DFT results

According to r2SCAN meta-GGA, tetragonal Ag3GeS4 in I-42m, tetragonal has a resistivity times mean free path along worst axis of 30.5 ×10⁻¹⁶ Ω m².